{"formula": "CdO", "sg": "Fm-3m", "case": "(001) surface, 16.5 Å film", "xc": "r2SCAN", "average distance from each atom to its closest neighbor [Å]": 2.358, "height difference between the highest and lowest nuclei in the film [Å]": 14.19, "smallest interatomic separation [Å]": 2.350}